Simulation summary

We ran r2SCAN on V_Al^{×} in Al17CuBa7Se32 (space group P1, no. 1) (remark: unsure) and found that its net moment change per monovacancy (ΔM_vac) is 0.00 μB.
When Pd3K2Se4 (space group Fmmm, no. 69) is calculated with HSE06, the calculated minimum direct energy gap is 1.70 eV and the calculated band gap with SOC is 1.45 eV.
When La2GeSi(0 0 1) surface (space group P21/m, no. 11) is calculated with r2SCAN (remark: on (001), with the saddle 0.72 eV below the gas), the dissociative adsorption barrier of gas-phase N2 (r2SCAN) is 0.00 eV.
When Pd on Ag's site in Ag2Cd2Be2AlBS8 (space group P-4) is calculated with r2SCAN+rVV10, against HSE06's band edges, the donor depth below E_c is 2.23 eV, the acceptor charge transition level referenced to the VBM is 1.96 eV, the deepest defect energy level (above the VBM or below the CBM, whichever is closer) is 1.12 eV, the peak position of the acceptor luminescence band is 1.24 eV and the classical capture barrier height in the configuration coordinate diagram is 0.53 eV.
We ran HSE06 on BaLiB3O6 (space group C2221, no. 20) and found that its calculated minimum direct energy gap is 5.82 eV.
We ran the study of doping limits (r2SCAN, against HSE06's band edges) on Ba2CuO5P (space group Pbcm, no. 57) and found that its n-type doping limit below the CBM is 2.78 eV.
When CdLi2SiSe4 (space group Pna21, no. 33) is calculated with r2SCAN, the net spin moment is 0.00 Bohr magnetons per atom.
When Ta2AgLaO7 (space group Imma, no. 74) is calculated with r2SCAN, the modulus of rigidity (G) is 99 GPa and the Young's modulus E is 250 GPa.
When HgF2·H2O (space group Pcca, no. 54) is calculated with r2SCAN+rVV10, the density is 6.96 g/cm^3, the energy relative to competing phases is 41 meV/atom and the cohesive energy (E_coh) is 3.00 eV per atom.
When Mo15ErC8 (space group P1, no. 1) is calculated with r2SCAN, the density is 9.25 g/cm^3, the energy relative to competing phases is 42 meV/atom and the Fermi-level density of states is 0.50 per eV per atom.
We ran r2SCAN on V16N17 (space group P1, no. 1) and found that its E_form is -1.26 eV per atom.
When Hf9C8O2 (space group R-3m) is calculated with PBEsol, the bulk elastic modulus is 194 GPa.
When Ag2Ba3O5 (space group Immm, no. 71) is calculated with r2SCAN, the E_form is -1.87 eV per atom.
When ZrSn2Se4 (space group Pbam) is calculated with r2SCAN+rVV10, the net spin moment is 0.00 Bohr magnetons per atom.
When niobium oxide triiodide(2 0 -1) surface (space group C2, no. 5) is calculated with r2SCAN+rVV10, the surface energy σ is 0.13 J/m2.
We ran r2SCAN on Cu3Cs3Sb2O8 (space group R-3m, no. 166) and found that its modulus of rigidity (G) is 10 GPa and its Young's modulus E is 25 GPa.
When Y12MgCo35B24 (space group Cmmm) is calculated with r2SCAN (remark: the magnetic order is undecided), the largest site-resolved magnetic moment is 0.79 μB, the magnetization is 0.06 T and the unsigned degree of spin polarisation at E_F is 11 %.
When NiHfAs (space group R3m, no. 160) (compare: structure) is calculated with PBEsol against the same structure relaxed again, the PBEsol energy relative to the lower-energy structure in its trial report is 70 meV/atom.
When Li2CaO2 (space group P63/mmc) is calculated with r2SCAN, the single-particle level of the hole polaron measured from the VBM is 1.59 eV and the E_ST(h⁺) is 0.45 eV.
When GaSi3Sb (space group Cc, no. 9) is calculated with r2SCAN+rVV10, the E_form is 0.04 eV per atom.
When Al7Cu16Y6 (space group Fm-3m, no. 225) is calculated with r2SCAN (remark: the magnetic order is undecided), the largest site-resolved magnetic moment is 0.03 μB, the magnetization is 0.02 T and the unsigned degree of spin polarisation at E_F is 5 %.
We ran r2SCAN on Ta2PdO7 (space group C2/c, no. 15) and found that its calculated band gap is 0.77 eV.
When BeZnO2 (space group I-42d, no. 122) is calculated with HSE06, the calculated minimum direct energy gap is 4.60 eV.
We ran r2SCAN on Cr6InTe8 (space group P-3m1, no. 164) and found that its E_form is -0.39 eV per atom.